Simulation summary

According to r2SCAN+U, ScAl2Mo3O9 (P-3) has a volume of 10.8 Å³/atom.
At the r2SCAN level, LaNbSn2 (Pmmm) shows a volume of 27.1 Å³/atom.
At the r2SCANh level, LuVO3 perovskite shows a volume of 10.9 Å³/atom.
According to r2SCAN, Hf2TaC (P21/m) has a volume of 16.7 Å³/atom.
According to r2SCAN, Mo3GaC2 (P-6m2) has a volume of 12.1 Å³/atom.
At the r2SCAN level, ZrFe2Co6Al3 (Immm) shows a volume of 12.2 Å³/atom.
At the r2SCAN level, FeCoGe2 (R3m) shows a volume of 15.4 Å³/atom.
At the r2SCAN level, Cr3SnS8 (R-3m) shows a volume of 19.9 Å³/atom.
At the r2SCAN level, Ru2AgGe (P63/mmc) shows a volume of 14.8 Å³/atom.
According to r2SCAN, Fe4Ge3 (P21/m) has a volume of 14.1 Å³/atom.
At the r2SCAN level, Ta2MoN5 (Pma2) shows a volume of 12.6 Å³/atom.
According to r2SCAN, Ni8Be3AlSi4 (R3) has a volume of 10.4 Å³/atom.
At the r2SCAN+U level, Li2CrVO4 (P4122) shows a volume of 8.8 Å³/atom.
According to r2SCAN+U, SrMn3O4 (P3121) has a volume of 14.1 Å³/atom.
At the r2SCAN level, NaLiCuOF2 (Amm2) shows a volume of 10.4 Å³/atom.
According to r2SCAN, Ta2MoFe6 (R-3m) has a volume of 13.4 Å³/atom.